ωB97X-D3(BJ) gives the gas-phase oxidative addition Ru(acac)2(CO) + CH3OH → RuH(CH3O)(acac)2(CO) (acac: acetylacetonate) (remark: a species has a lower, rearranged form) an O–H distance in the product (broken bond) of 3.45 Å, a Mayer bond index for the cleaved O-H bond in the product of 0.04, a length of the newly formed Ru–O bond in the product of 1.92 Å, a MBO(Ru–O) for the new bond in the product of 0.83, a length of the newly formed Ru–H bond in the product of 1.64 Å and a MBO(Ru–H) for the new bond in the product of 0.56.